Simulation summary

compound, symmetry, case, theory, remark, result, experiment
tetragonal calcium titanate, "I4/mcm, tetragonal", -2% uniaxial strain along [110], r2SCAN, doubtful, harmonic mean of the directional hole effective masses 0.688 m₀, -
Nb3HfO8, "Immm, orthorhombic", at 12 GPa, PBE, -, mean atomic volume 11.6 Å³ per atom, -
Mg4HfSnSi2N8, P1, -, PBE, -, computed E_g^dir 2.911 eV, -
CsHg4As3, P4/mmm, -, PBE+D3(BJ), -, D(E) averaged from about 0.2 eV below to about 0.2 eV above E_F 0.338 states/eV per atom, -
PtZrSi, "Pnma, orthorhombic", -, MACE-MPA-0 (machine-learned potential), without LO-TO splitting, highest Γ-point phonon frequency 335 cm-1, -
molybdenum sulfide selenide (MoSeS), "C2/m, monoclinic", -, SevenNet-0+D3(BJ) (machine-learned potential), -, mean atomic volume 18.9 Å³ per atom, -
half-Heusler TiPtGe, F-43m, -, rSCAN, -, E_form -0.96 eV atom⁻¹, -
ordered In0.25Al0.75P0.5Sb0.5, "Pm, monoclinic", -, MACE-MPA-0 (machine-learned potential), -, E_form -0.28 eV atom⁻¹, -
wurtzite cadmium telluride, "P63mc, hexagonal", -, PBEsol, -, isotropic shear modulus μ (Hill approximation) 13.80 GPa; Hill-averaged Young's modulus 37.31 GPa; C11 61.15 GPa; C12 35.11 GPa; C13 28.27 GPa, "CdTe (F-43m): shear modulus = 13.9 GPa (polycrystal); CdTe (zincblende, F-43m): Young's modulus = 37 GPa"
KSe3I, R3m, -, MACE-MPA-0 (machine-learned potential), -, mean atomic volume 38.9 Å³ per atom, -
mercurous chloride (HgCl), "I4/mmm, tetragonal", on the lattice of HgBr, HSE06@PBE, -, computed bandgap 3.70 eV, unstrained HgCl (I4/mmm): band gap = 3.5 eV
HfZrW2Cr2, Imm2, -, PBE, -, D(E) averaged from about 0.2 eV below to about 0.2 eV above E_F 0.537 states/eV per atom, -